First-principles data

Na4MgZnCl4Br4 (Immm) by rMS-RPBEl (remark: doubtful: it includes the strain energy of another functional's geometry) → Na₂MgCl₂Br₂–Na₂ZnCl₂Br₂ mixing energy (Cmmm endmembers as reference) 0.560 meV atom⁻¹